cubic TlTcO₄ (thallium technetium oxide) in P2₁3, no. 198 by r2SCAN+rVV10 => density 5.79 g/cm3, energy relative to the most stable decomposition products 18 meV per atom, cohesive energy of the solid 4.85 eV/atom
orthorhombic NH₄VO₃ in Pbcm, no. 57 by r2SCAN+rVV10 => density 2.41 g/cm3, energy relative to the most stable decomposition products -12 meV per atom, cohesive energy of the solid 4.46 eV/atom; vs experimental value: density 2.326 g/cm³ (relative density (water = 1))
Lu3(BO3)(CO3)3 in R3c by DFT (r2SCAN) => density 5.39 g/cm3, cohesive energy of the solid 6.62 eV/atom
3R-MoTe2 in R3m by r2SCAN+D4 => density 7.47 g/cm3, energy relative to the most stable decomposition products -76 meV per atom; vs experimental value: MoTe2 (P63/mmc): density 7.7 g/cm³
trigonal Ca₂Cd₂N (calcium cadmium nitride) in P-3m1, no. 164 by DFT-PBE => density 4.54 g/cm3, energy relative to the most stable decomposition products 4 meV per atom, cohesive energy of the solid 2.62 eV/atom, density of states at the Fermi energy 0.35 per eV per atom
orthorhombic YCd₃ intermetallic in Cmcm, no. 63 by DFT (r2SCAN) => density 7.58 g/cm3, energy relative to the most stable decomposition products -20 meV per atom, cohesive energy of the solid 2.16 eV/atom, density of states at the Fermi energy 0.44 per eV per atom
K3PdF5 in Pnma by r2SCAN+rVV10 => density 3.31 g/cm3, energy relative to the most stable decomposition products 14 meV per atom, cohesive energy of the solid 3.81 eV/atom
trigonal Cs₂TeO₃ in P321, no. 150 by r2SCAN+rVV10 => density 4.76 g/cm3, energy relative to the most stable decomposition products -113 meV per atom, cohesive energy of the solid 3.77 eV/atom
cubic TlSb (thallium antimonide) in Fm-3m, no. 225 by DFT-PBEsol => density 9.35 g/cm3, density of states at the Fermi energy 0.63 per eV per atom
NaSbSe2 in Pm by DFT (r2SCAN) => density 4.60 g/cm3, energy relative to the most stable decomposition products 19 meV per atom, cohesive energy of the solid 2.91 eV/atom; vs experimental value: NaSbSe2 (β, NaCl type, high-temperature modification, Fm-3m): density 4.68 g/cm³ (directly measured, not X-ray density)
monoclinic CuC₄N₃ in Cc, no. 9 by DFT (r2SCAN) => density 1.54 g/cm3, cohesive energy of the solid 5.67 eV/atom
tetragonal Zn₂SbI in I-42d, no. 122 by r2SCAN+rVV10 => density 5.19 g/cm3, cohesive energy of the solid 2.14 eV/atom
ZnCN2 in P3121 by DFT (r2SCAN) => density 3.32 g/cm3, energy relative to the most stable decomposition products 36 meV per atom, cohesive energy of the solid 4.78 eV/atom
trigonal ordered K₀.₅Li₀.₅GaSb in P3m1, no. 156 by r2SCAN+rVV10 => density 4.47 g/cm3, energy relative to the most stable decomposition products -14 meV per atom, cohesive energy of the solid 2.83 eV/atom
MAX-phase V₂GeC by DFT (r2SCAN) => density 6.60 g/cm3, energy relative to the most stable decomposition products -20 meV per atom, cohesive energy of the solid 5.75 eV/atom, density of states at the Fermi energy 0.62 per eV per atom; vs experimental value: density 6.49 g/cm³ (theoretical density from lattice parameters)
orthorhombic SrMg₄Si (strontium magnesium silicide) in Cmcm, no. 63 by DFT (r2SCAN) => density 2.42 g/cm3, energy relative to the most stable decomposition products 49 meV per atom, cohesive energy of the solid 2.41 eV/atom, density of states at the Fermi energy 0.32 per eV per atom